DFT-r2SCAN gives a neutral vacancy on the Ti sublattice in ordered TiSi0.5Ge0.5 [P-6m2] (36-atom cell, from the pure elements) (remark: doubtful: it includes the strain energy of another functional's geometry) a formation energy of 3.23 eV.
SevenNet-0 (machine-learned potential) predicts that tantalum niobium vanadium nitride (Ta2NbVN4) [Amm2] has a shear modulus (Hill average) of 133.6 GPa, a Young's modulus (Hill average) of 354.5 GPa, a highest zone-centre vibration of the computed cell of 559.4 cm⁻¹, an energy of mixing from TaNbN2 and TaVN2 in the Amm2 structure of 34.30 meV/atom, a Poisson's ratio (Hill average) of 0.327 and a longitudinal speed of sound in a polycrystal of 6.884 km/s.
In the lab, the (110) surface of GaAs (F-43m) shows a surface energy of 0.86 J/m² (zinc-blende, (110) face). WC gives the (110) surface of zinc-blende GaAs [F-43m] (8.0 Å film) (remark: doubtful: it includes the strain energy of another functional's geometry) a surface energy of 0.67 J/m².
PBE+D3(BJ) predicts that a neutral I-on-Li antisite defect in GaLiAsI [R3m] (28-atom cell, from the pure elements) (remark: doubtful: it includes the strain energy of another functional's geometry) has a formation energy of 1.26 eV.